Calculated properties

| Crystal | Case | Functional | Remark | ¹⁷O NMR quadrupolar coupling parameter C_Q [MHz] |
|---|---|---|---|---|
| low-density non-crystalline InGaZnO<sub>4</sub> (mass density 5.24 g/cm³) | O atom (bonded to 2 In and 1 Zn; 1.82 Å from the defect) at interstitial H (charge -1; as a hydroxyl; nearest metals Zn at 2.5 Å, In at 2.7 Å, In at 2.9 Å, Zn at 3.0 Å and In at 3.4 Å) | LAK on r²SCAN geometries | such values missed their lab check; a learned potential made the glass; the structure isn't a minimum in HSE06; it may ionize in a larger cell; metals trap two of the electrons, and in HSE06 such forms are almost never as stable as charge +1 | 3.51 |